We ran r²SCAN+rVV10 on (2,4-dimethylpentadienyl)(ethylcyclopentadienyl)ruthenium adsorbed on a full inhibitor layer of acetic acid (bound by AcOH + NH2* → C2H3O2* + NH3; 4.3 per nm²) on amorphous Si$_3$N$_4$ with surface densities of 4.3 NH$_2$ and 4.3 NH per nm² (cell footprint 1.16 nm²) (remark: one patch of a glass that a learned potential made; the slab has a lower form) and found that its shortest distance from the molecule's Ru to an inhibitor's H is 2.97 Å, its height of the precursor's Ru above the undisturbed layer's top heavy atom is 1.5 Å and its net Bader charge of the adsorbed molecule is 0.03 e.
We ran r²SCAN+rVV10 on bis(ethylcyclopentadienyl)ruthenium adsorbed on a full inhibitor layer of pyridine (bound by pyridine → C5H4N* + ½ H2; 4.5 per nm²) on clean (100) surface of TiN (cell footprint 1.78 nm²) and found that its shortest distance from the molecule's Ru to an inhibitor's H is 2.99 Å, its height of the precursor's Ru above the undisturbed layer's top heavy atom is 3.1 Å and its net Bader charge of the adsorbed molecule is 0.02 e.